Computed values

With DFT (PBEsol), we obtain for ZnCrF6 (R-3) (+2.4% uniaxial strain along [0001]) a highest spin moment of any atom of 1.714 Bohr magnetons, a strain-induced change in total energy of 1.439 meV atom⁻¹ and a uniaxial stress (+ tensile, − compressive) of 1.642 GPa.
Calculations on Mg2TiO4 (P-3m1) with hybrid DFT (HSE06) yield a calculated direct band gap of 6.046 eV.
With OFR2, we obtain for GaCuTiSc (P4mm, #99) a volume per atom of 16.0 Å³ per atom.
With hybrid DFT (HSE06), we obtain for ordered Cd0.4Zn0.6Te (I-4m2, #119) (in the Mg2Zn3Te5 lattice) a calculated VBM–CBM gap of 1.92 eV. Experimentally, Cd0.4Zn0.6Te (alloy, zincblende, F-43m) has an optical gap of 1.7 eV (film, direct, thermally evaporated, annealed at 400 C in Ar, UV-VIS-NIR spectroscopy).